Computed values

a single Ir adatom on bare InP(110) was studied in HSE06//r2SCAN+rVV10 (remark: the same calculation in r2SCAN+rVV10 missed its lab check on barriers; the adatom is metastable, as it's lower once it enters or rearranges the surface; it may sink or react before it hops; it lies within the top layers, so is no ordinary adatom; probably depends on the cell's size), where its ΔE_hop, easy direction equals 0.464 eV. Within r2SCAN+rVV10, an adsorbed Ag monomer on Ni(111) stretched biaxially by 1.5% (remark: not checked against measurements) is found to have a ΔE_hop, easy direction of 0.063 eV. an isolated Zr atom on pristine W2N(001) (tetragonal, prototype β-Mo2N) was studied in r2SCAN+rVV10 (remark: this method missed its lab check on barriers; the slab's magnetism may be an artefact; the surface is metastable, as it has a lower form), where its ΔE_hop, easy direction equals 1.087 eV. a single N adatom on monolayer WS2 was studied in r2SCAN+rVV10 (remark: this method missed its lab check on barriers; it may desorb before it hops; the adatom is metastable, as it's lower once it enters or rearranges the surface; it may sink or react before it hops; the saddle lies beneath the surface), where its ΔE_hop, easy direction equals 1.526 eV. a single Al adatom on 4H-SiC(0001), with one H on each top Si atom was studied in r2SCAN+rVV10 (remark: this method missed its lab check on barriers; may depend on the cell and k-mesh), where its ΔE_hop, easy direction equals 0.023 eV. Within r2SCAN+rVV10, a single Co adatom on Cu(100) with Bi in a quarter of its top layer (remark: not checked against measurements; the adatom is metastable, as it's lower once it enters or rearranges the surface; the added element's arrangement is assumed) is found to have a ΔE_hop, easy direction of 0.446 eV and an exchange diffusion barrier with a surface atom of 0.099 eV. Within HSE06//r2SCAN+rVV10, a single Pd adatom on the uncovered wurtzite ZnO(10-10) surface (remark: the same calculation in r2SCAN+rVV10 missed its lab check on barriers) is found to have a ΔE_hop, easy direction of 0.412 eV and a surface migration energy by the hopping mechanism, second easiest direction of 0.553 eV. Within RPBE, a single O atom adsorbed on Ir(100) (remark: the same calculation in r2SCAN+rVV10 missed its lab check on barriers) is found to have a ΔE_hop, easy direction of 0.406 eV.